Calculated properties

Calculations on Lu2AlGaN4 in C2/m with r2SCAN (remark: doubtful) yield an electron effective mass of 0.36 m_e.